PBEsol ΔSCF on r2SCAN+rVV10 geometries gives an N atom (bonded to N and O) of intact adsorbed N2O on bare, unpassivated (-111) surface of the monoclinic polymorph of ZrO2 (surface concentration Γ = 0.75 nm⁻²) (remark: its lab check passed, but had no case like this; less sure, as electrons probably drifted into a level that the hole pulls down) a N 1s binding energy (referenced to the vacuum level of the adsorbate-free surface, calibrated to one measured line) of 410.66 eV.
r2SCAN ΔSCF on r2SCAN+rVV10 geometries gives an N atom (in a molecule with no bond to the surface; bonded to 2 C and Hf; one of 3 alike) of intact adsorbed HfCp(NMe2)3 on β-Si3N4 (0001) facet functionalized with NH2 at 6.0/nm² and NH at 6.0/nm² (surface concentration Γ = 0.67 nm⁻²) (remark: its lab check passed, but had no case like this) a N 1s binding energy (referenced to the vacuum level of the adsorbate-free surface, calibrated to one measured line) of 402.19 eV, a N 1s relative binding energy (substrate line set to zero) of 1.77 eV, a N 1s core-level shift excluding final-state screening, relative to the same line of the substrate of 1.35 eV and a final-state (screening) contribution to the N 1s binding energy shift from the substrate line of 0.42 eV.
HSE06 ΔSCF on r2SCAN+rVV10 geometries gives an N atom (in C11H24N3Zr; bonded to H, 2 C and Zr; donating an H bond to O) of reacted ZrCp(NMe2)3 (turned into C11H24N3Zr (with H from the slab, on Hf and O)) on hydroxylated monoclinic HfO2(001), with 7.6 bridging OH per nm² (coverage 0.95 per nm²) (remark: its lab check passed, but had no case like this; other products may be lower) a N 1s binding energy (referenced to the vacuum level of the adsorbate-free surface, calibrated to one measured line) of 405.23 eV.
r2SCAN ΔSCF on r2SCAN+rVV10 geometries predicts that a surface N atom (bonded to 3 Al, and to Zr of the adsorbate; 0.1 Å above the adsorbate-free surface's top heavy atom) beside reacted ZrCp(NMe2)3 (split into C9H17N2Zr (on Al and N) and C2H6N (on Al)) on AlN(10-10) (clean surface) (surface concentration Γ = 0.59 nm⁻²) (remark: its lab check passed, but had no case like this; other products may be lower) has a N 1s binding energy (referenced to the vacuum level of the adsorbate-free surface, calibrated to one measured line) of 401.52 eV, a N 1s relative binding energy (substrate line set to zero) of 0.41 eV, a N 1s core-level shift excluding final-state screening, relative to the same line of the substrate of 0.69 eV and a final-state (screening) contribution to the N 1s binding energy shift from the substrate line of -0.28 eV.
PBEsol ΔSCF on r2SCAN+rVV10 geometries gives an N atom (bonded to 2 H and C, and to Ir of the surface) of intact adsorbed tBuNH2 on uncovered (111) face of iridium (surface concentration Γ = 0.98 nm⁻²) (remark: its lab check passed, but had no case like this) a BE(N 1s) relative to the Fermi edge with single-line experimental calibration of 399.54 eV.
PBEsol ΔSCF on r2SCAN+rVV10 geometries gives an N atom (bonded to 2 C and Hf; N-C 1.45 to 1.46 Å, N-Hf 2.06 Å) of intact adsorbed Hf(NEtMe)4 on uncovered (111) face of copper (surface concentration Γ = 0.67 nm⁻²) (remark: its lab check passed, but had no case like this; the hole is probably overscreened in this small cell; a charge-transfer final state, so the main line may lie higher) a BE(N 1s) relative to the Fermi edge with single-line experimental calibration of 398.06 eV.